## monolayer WS2 supported on a monolayer of polar α-phase In2Se3, √7×√7 on 2×2 cells, rotated by 19°, the polar layer strained to fit, the polar layer's dipole away from WS2, which lies on its sixfold side
r2SCAN+rVV10 results
remark: not checked against measurements
valence band maximum of WS2 relative to the vacuum level below the polar layer: -4.855 eV
E_CBM(WS2) − E_CBM(polar layer): 1.619 eV
conduction band minimum of WS2 relative to the vacuum level below the polar layer: -2.890 eV